At the DFT (r2SCAN) level, LaCo5Zn7 (space group Imm2) shows a La atomic magnetic moment μ(La) of -0.09 μB.
According to DFT (r2SCAN), tetragonal EuSiN2 (space group I-42d, #122) has a Eu atomic magnetic moment μ(Eu) of 6.75 μB and a N atomic magnetic moment μ(N) of -0.04 μB.
According to r²SCAN+U, Ba2La3Ti2Nb2O15 (space group P-3c1) has a Ti atomic magnetic moment μ(Ti) of 0.36 μB.
At the DFT (r2SCAN) level, PtNi<sub>3</sub>Fe<sub>2</sub> (space group No. 12) shows a Pt atomic magnetic moment μ(Pt) of 0.38 μB.
According to DFT (r2SCAN), KNpVO6 (space group C2) has a Np atomic magnetic moment μ(Np) of 0.80 μB.
According to DFT (r2SCAN), Pt<sub>3</sub>Pd (space group No. 65) has a Pd atomic magnetic moment μ(Pd) of 0.21 μB.
At the DFT (r2SCAN) level, RhCoZr<sub>6</sub> (space group No. 139) shows a Co atomic magnetic moment μ(Co) of 1.59 μB and a Rh atomic magnetic moment μ(Rh) of 0.17 μB.
At the r²SCAN+U level, V<sub>5</sub>FeO<sub>12</sub> (space group No. 1) shows a Fe atomic magnetic moment μ(Fe) of 3.41 μB.
At the DFT (r2SCAN) level, CrPd5Cu2 (space group Pbam) shows a Cr atomic magnetic moment μ(Cr) of 3.13 μB.
At the DFT (r2SCAN) level, CrNi3Rh4 (space group Pmma) shows a Cr atomic magnetic moment μ(Cr) of -2.66 μB.
According to r²SCAN+rVV10, C<sub>16</sub>H<sub>30</sub>N<sub>2</sub>NiO<sub>10</sub> (space group No. 2) has a N atomic magnetic moment μ(N) of 0.05 μB and a Ni atomic magnetic moment μ(Ni) of 1.63 μB.
At the DFT (r2SCAN) level, AlZrPd<sub>2</sub> (space group No. 123) shows a Zr atomic magnetic moment μ(Zr) of 0.31 μB.
At the r²SCAN+U level, Sr2NiNbO6 (space group C2/m) shows a Ni atomic magnetic moment μ(Ni) of 1.23 μB and a Nb atomic magnetic moment μ(Nb) of 0.03 μB.
According to DFT (r2SCAN), ZnRh<sub>2</sub>Co (space group No. 123) has a Co atomic magnetic moment μ(Co) of 2.45 μB and a Rh atomic magnetic moment μ(Rh) of 0.76 μB.
At the DFT (r2SCAN) level, NiSc<sub>2</sub>Si<sub>2</sub> (space group No. 12) shows a Ni atomic magnetic moment μ(Ni) of 0.05 μB.
At the r²SCAN+U level, Ba2FeCmO6 (space group Fm-3m) shows a Fe atomic magnetic moment μ(Fe) of 3.68 μB, a μ<sub>Cm</sub> of 5.57 μB and an O atomic magnetic moment μ(O) of -0.03 μB.
At the r²SCAN+rVV10 level, GdKCs<sub>2</sub>Br<sub>6</sub> (space group No. 225) shows a Gd atomic magnetic moment μ(Gd) of 6.96 μB.
According to DFT (r2SCAN), YCo4Si2 (space group P42/mnm) has an Y atomic magnetic moment μ(Y) of -0.04 μB, a Co atomic magnetic moment μ(Co) of 1.54 μB and a Si atomic magnetic moment μ(Si) of -0.03 μB.
At the r²SCAN+rVV10 level, CsK6O2 (space group P-31m) shows a Cs atomic magnetic moment μ(Cs) of 0.05 μB and an O atomic magnetic moment μ(O) of 0.03 μB.
According to r²SCAN+rVV10, C<sub>8</sub>H<sub>4</sub>Cl<sub>2</sub>CuN<sub>2</sub>S<sub>4</sub> (space group No. 12) has a Cu atomic magnetic moment μ(Cu) of 0.55 μB and a N atomic magnetic moment μ(N) of 0.05 μB.
At the r²SCAN+U level, PuTlRbF<sub>6</sub> (space group No. 163) shows a Pu atomic magnetic moment μ(Pu) of 3.51 μB.
According to DFT (r2SCAN), PtNi<sub>4</sub>Y (space group No. 216) has an Y atomic magnetic moment μ(Y) of -0.08 μB, a Ni atomic magnetic moment μ(Ni) of 0.56 μB and a Pt atomic magnetic moment μ(Pt) of 0.18 μB.
According to DFT (r2SCAN), Zn<sub>2</sub>Au<sub>3</sub>Mn (space group No. 123) has a Mn atomic magnetic moment μ(Mn) of 4.21 μB.
According to DFT (r2SCAN), PtPdCo<sub>2</sub>Si<sub>2</sub> (space group No. 99) has a Co atomic magnetic moment μ(Co) of 0.27 μB.
According to r²SCAN+rVV10, CH3EuO7S (space group P41) has a Eu atomic magnetic moment μ(Eu) of 5.98 μB.
According to r²SCAN+U, PuCeNaCl<sub>6</sub> (space group No. 102) has a Ce atomic magnetic moment μ(Ce) of 1.19 μB and a Pu atomic magnetic moment μ(Pu) of 5.34 μB.
According to r²SCAN+rVV10, TiU<sub>2</sub>Rb<sub>2</sub>Se<sub>6</sub> (space group No. 12) has a U atomic magnetic moment μ(U) of 2.28 μB and a Ti atomic magnetic moment μ(Ti) of 1.04 μB.
According to DFT (r2SCAN), CrFe2AlC (space group P4/mmm) has a Cr atomic magnetic moment μ(Cr) of 0.34 μB.
According to DFT (r2SCAN), NiCo<sub>8</sub>Y<sub>3</sub> (space group No. 166) has a Ni atomic magnetic moment μ(Ni) of 0.40 μB.
At the r²SCAN+U level, Ni<sub>2</sub>FeTi<sub>3</sub>P<sub>6</sub>O<sub>24</sub> (space group No. 146) shows a Fe atomic magnetic moment μ(Fe) of -3.47 μB.
At the r²SCAN+rVV10 level, MnBi<sub>2</sub>Na<sub>3</sub>Se<sub>6</sub> (space group No. 2) shows a Mn atomic magnetic moment μ(Mn) of 3.93 μB.
According to DFT (r2SCAN), Hg<sub>3</sub>RbFr<sub>4</sub>F<sub>12</sub> (space group No. 229) has a Hg atomic magnetic moment μ(Hg) of 0.11 μB.